Computed values

Ac7Rh5 (space group #12) by r²SCAN -> magnetic moment per atom 0.0 μB per atom
β-SnSe (space group Cmcm) by optB86b-vdW -> magnetic moment per atom 0.0 μB per atom
Ruddlesden–Popper KLaTiO4 by r²SCAN -> magnetic moment per atom 0.0 μB per atom
ThMg2Pd5 (space group I4/mmm) by r²SCAN -> magnetic moment per atom 0.0 μB per atom
RuW7S16 (space group #8) by HSE06+D3 -> magnetic moment per atom 0.0 μB per atom
Ca2RhIrO6 (space group #12) by r²SCAN -> magnetic moment per atom 0.0 μB per atom
BiIn3S2 (space group #139) by r²SCAN+rVV10 -> magnetic moment per atom 0.0 μB per atom
CuNb2Te4 (space group Pm) by r²SCAN+rVV10 -> magnetic moment per atom 0.0 μB per atom
CdGeAsP (space group #24) by r²SCAN+rVV10 -> magnetic moment per atom 0.0 μB per atom
RaV4O10 (space group #2) by r²SCAN+U (remark: the magnetic order is undecided) -> magnetic moment per atom 0.1 μB per atom
ZrNiZn5 (space group #123) by r²SCAN -> magnetic moment per atom 0.0 μB per atom
Ru2Rh3 (space group #12) by r²SCAN -> magnetic moment per atom 0.0 μB per atom
Ni2CoV3(PO4)6 (space group #146) by r²SCAN+U (remark: the magnetic order is undecided) -> magnetic moment per atom 0.1 μB per atom
EuCu (space group Pnma) by r²SCAN -> magnetic moment per atom 3.7 μB per atom
Sr5SeS4 (space group I4/mmm) by r²SCAN -> magnetic moment per atom 0.0 μB per atom
MnSi15(CN2)8N16 (space group #1) by r²SCAN (remark: the magnetic order is undecided) -> magnetic moment per atom 0.1 μB per atom